Task: estimate the r²SCAN result for TiTaS3 (P21/m).
Answer: formation energy per atom -1.4 eV/atom

Q: What does r²SCAN give for Ca3CdN (Pm-3m, cubic)?
A: The formation energy per atom is -0.7 eV/atom.

Q: What does r2SCAN+U give for UWO5 (P222_1, orthorhombic)?
A: The formation energy per atom is -2.8 eV/atom.

Task: estimate the r²SCAN result for Ca2RhTiO6 (P2_1/c, monoclinic).
Answer: formation energy per atom -2.7 eV/atom